At the DFT-LDA level, a freestanding sheet of arsenic (As) (space group Cmce, #64) (2-layer) shows a VBM depth below vacuum of 4.41 eV.

According to GGA-PBEsol, a neutral Si vacancy (V(Si)) (site 1 of 3) in silica (SiO2) (space group C2, #5) (24-atom simulation cell) (remark: doubtful) has a largest local magnetic moment (spin contribution) of 0.813 Bohr magnetons.

According to GGA-PBE, vanadium incorporated on the Ti sublattice in FeB-type titanium monosilicide (space group Pnma, #62) (25% V doping) has a lattice parameter a of 6.419 angstrom, a cell parameter along the b axis of 3.639 angstrom, a unit-cell parameter c of 4.960 angstrom, an average distance from the impurity site to the 7 nearest atoms of 2.575 angstrom and a volumetric strain based on volume per atom of -2.951 %.

According to GGA-PBEsol, Pd incorporated on the Cu sublattice (Pd(Cu)) (next to 4 Cu and 8 Ni) in Ni4MnCu3 (space group I4/mmm, #139) (16.7% Pd doping) (remark: doubtful) has a density of states within about 0.4 eV of the Fermi energy of 0.958 states/eV per atom and a spin polarization near the Fermi level of -25.75 %.

At the GGA-PBE level, Ir incorporated on the Ru sublattice (Ir(Ru)) in marcasite-type ruthenium diarsenide (1/8 substitution) (remark: doubtful: it includes the strain energy of another functional's geometry) shows a ΔE_sub of 0.16 eV.

At the r2SCAN+rVV10 level, TiMo2RuN2 (space group Imm2, #44) shows a density of states within about 0.2 eV of the Fermi energy of 0.489 states/eV per atom.

At the PBE+D3(BJ) level, Bi substituting for Mo in WMoS2Se2 (space group P-6m2) (1 in 4) shows a lattice parameter a of 3.322 angstrom, a unit-cell parameter c of 12.20 angstrom, an average distance from the impurity site to the 6 nearest atoms of 2.639 angstrom and a volumetric strain based on volume per atom of 5.183 %.

At the GGA-PBE level, a (1 1 0)-oriented surface of AgNiCuAl (space group P4mm, #99) (film 6.2 angstroms in thickness) (remark: doubtful) shows a density of states within about 0.2 eV of the Fermi energy of 0.493 states/eV per atom.

According to PBE+D3(BJ), 2H-MoS2 (space group P63/mmc) (under +3.6% of biaxial strain in the (0001) plane) has a lattice parameter a of 3.261 angstrom and a unit-cell parameter c of 11.92 angstrom. Experiment gives unstrained MoS2 (β (hP6), P63/mmc) a = 3.16, c = 12.294 Å.

According to GGA-PBE, a (0 1 0)-oriented surface of Ti6CN5 (space group C2/m, #12) (film 9.0 angstroms in thickness) has a surface formation energy of 2.60 J/m^2.

According to DFT-LDA, the (001) surface of Cr (space group Im-3m) (5.6 Å film) (remark: doubtful) has a work function φ of 4.00 eV. Experimentally, Cr (Im-3m) has a work function of 4.5 eV (in vacuum).

At the EAM (force field) level, the (0001) surface of η-TiNi3 (space group P63/mmc) (10.4 Å film) shows a surface formation energy of 1.73 J/m^2.

According to GGA-PBE, a (1 0 0)-oriented surface of Zr2Ti2NbN5 (space group C2/m, #12) (film 4.5 angstroms in thickness) has a density of states within about 0.2 eV of the Fermi energy of 0.565 states/eV per atom.

At the r2SCAN+D3(BJ) level, a freestanding sheet of brucite-type H2ZnO2 (4-layer) shows an E_vac − E_CBM of 0.95 eV.

According to GGA-PBEsol, a neutral Hg vacancy (V(Hg)) in cubic CsHgCl3 (space group Pm-3m, #221) (40-atom simulation cell) has an average displacement of first-nearest-neighbor atoms away from the defect site of 0.238 angstrom and a largest host-atom relaxation distance of 0.238 angstrom.

According to HSE06@PBE, a (1 1 0)-oriented surface of 3C-silicon carbide (space group F-43m, #216) (4.6 Å layer with hydrogen surface passivation) has a calculated energy band gap of 3.73 eV. Experiment gives bulk SiC (3C, F-43m) a band gap of 2.36 eV (300 K).

According to GGA-PBEsol, a neutral As vacancy (V(As)) (next to 4 Sc and 2 Th) in ThSc3As4 (space group Pm-3m, #221) (32-atom simulation cell) has a density of states within about 0.4 eV of the Fermi energy of 0.379 states/eV per atom.

At the GGA-PBEsol level, the (010) surface of W2MoGeSi5 (space group Cm) (6.8 Å film) shows a surface formation energy of 2.40 J/m^2.

At the CHGNet 0.3.0+D3(BJ) (machine-learned potential) level, a sheet of TiS3 (space group P21/m) (1 layer) shows a cleavage energy Ecl of 0.44 J/m^2.

At the GGA-PBE level, Fe3Ni2 (space group C2/m) shows a V/N of 11.4 A^3/atom.

At the GGA-PBEsol level, P incorporated on the O sublattice (P(O)) (next to 1 Hf and 2 Zr) in HfZr2TiO8 (space group Cmmm, #65) (1/16 substitution) (remark: doubtful) shows a calculated largest gap near EF of 0.556 eV.

At the GGA-PBE level, GaAl5As5P (space group Pm) shows an electron band mass of 0.32 mₑ.

According to GGA-PBEsol, a (10-10) slab of InGaAlAs3 (≈7-Å-thick layer, indices in the ordered crystal's lattice basis) has an E_vac − E_CBM of 4.04 eV.

According to r²SCAN, a (0 0 1)-oriented surface of NiAl2 (space group Immm, #71) (film 4.0 angstroms in thickness) has a density of states within about 0.2 eV of the Fermi energy of 0.709 states/eV per atom.

According to PBE+D3(BJ), a freestanding sheet of BiSbTe3 (space group P2/m, #10) (1L) has a cleavage energy Ecl of 0.44 J/m^2.

According to HSE, SnGe2SeTe2 (space group P3m1) has a calculated largest gap near EF of 0.558 eV and a calculated E_gap (HOMO-LUMO) of 0.558 eV.

According to GGA-PBE, a neutral Pb vacancy in galena (PbS) (space group Fm-3m) (32-atom cell, Pb-rich) (remark: doubtful: it includes the strain energy of another functional's geometry) has an E_form of 2.25 eV.

According to r²SCAN, a (0 0 1)-oriented surface of nickel monosilicide (NiSi) (space group Pmmn, #59) (film 18.7 angstroms in thickness) has a work function φ of 4.66 eV. Experimentally, NiSi (Pnma) has a work function of 4.84 eV (approximate value).

At the DFT-LDA level, InGaS2 (space group R3m, #160) shows a directionally averaged hole effective mass (harmonic mean) of 0.254 mₑ.

At the SevenNet-0 (machine-learned potential) level, a neutral Zn vacancy (V(Zn)) (site 1 of 2) in MgZn2O3 (space group Cmc21, #36) (24 atoms per supercell, pure elements as reference) shows an E_form of 5.60 eV.

At the GGA-PBE level, Sn incorporated on the Ga sublattice (Sn(Ga)) (next to 4 Sb) in Ga3AsSb2 (space group P3m1, #156) (1/12 substitution) shows a lattice parameter a of 4.334 angstrom, a unit-cell parameter c of 10.62 angstrom, an average distance from the impurity site to the 4 nearest atoms of 2.840 angstrom and a volumetric strain based on volume per atom of 3.002 %.

At the GGA-PBEsol level, SnSi2GeO8 (space group C2, #5) shows a V/N of 15.3 A^3/atom.